Simulation summary

When WSTe (space group P-6m2) is calculated with HSE06, the theoretical HOMO-LUMO gap is 0.129 eV.
We ran HSE06 on the Cu$_\text{Zn}$ defect in CdZn$_{2}$Mg$_{3}$O$_{6}$ (space group P31m) (site fraction 1/6) and found that its theoretical HOMO-LUMO gap is 2.698 eV, its net spin magnetization integrated over the cell is 1 μ_B and its largest atomic spin magnetic moment is 0.791 μ_B.
We ran r2SCAN on the Pb$_\text{In}$ defect (next to 3 As and 1 P) in GaIn$_{2}$PAs$_{2}$ (space group P3m1) (site fraction 1/8) and found that its theoretical HOMO-LUMO gap is 0.000 eV.
When a neutral N vacancy (site 2 of 4) in Ge3N4 (space group P31c) (28-atom cell) is calculated with PBE, the theoretical HOMO-LUMO gap is 0.000 eV.
When a neutral Ga-on-P antisite in InGaPAs (space group I212121) (32-atom cell) is calculated with MS2, the theoretical HOMO-LUMO gap is 0.000 eV.
When the O$_\text{N}$ defect in rock-salt scandium mononitride (12.5% O substitution) is calculated with PBE, the theoretical HOMO-LUMO gap is 0.000 eV.
We ran PBE on SnPb3TeSe3 (space group Cm) and found that its theoretical HOMO-LUMO gap is 0.000 eV.
When the Sb$_\text{Sn}$ defect (site 1 of 2) in Sn$_{2}$Zr$_{2}$S$_{7}$Se (space group P3m1) (16.7% Sb substitution) is calculated with HSEsol (remark: doubtful: the step to a band edge, which was taken from another method's bands, may not hold here), the theoretical HOMO-LUMO gap is 0.000 eV.
We ran r²SCAN+D3(BJ) on a neutral W vacancy (next to 6 S) in W2Mo2S5Se3 (space group P3m1) (36-atom cell) and found that its theoretical HOMO-LUMO gap is 0.000 eV.
We ran HSE06 on the neutral V$_\text{S}$ defect (site 2 of 2) in Mo$_{4}$S$_{2}$Se$_{3}$Te$_{3}$ (space group P3m1) (36-atom supercell) and found that its theoretical HOMO-LUMO gap is 0.000 eV.
We ran PBEsol on the neutral Ge$_\text{S}$ defect (site 1 of 2) in Ge$_{6}$S$_{2}$SeTe$_{3}$ (space group P1) (24-atom supercell) and found that its theoretical HOMO-LUMO gap is 0.000 eV.
When the In$_\text{Al}$ defect in Ga$_{3}$AlSb$_{4}$ (space group P-43m) (site fraction 1/4) is calculated with PBE, the theoretical HOMO-LUMO gap is 0.000 eV.